Simulation summary

* triclinic Ba4YPu3O12 (space group P-1): r2SCAN+U field gradient Vzz (Y) 4.44 ×10²¹ V/m², field gradient's asymmetry (Y) 0.10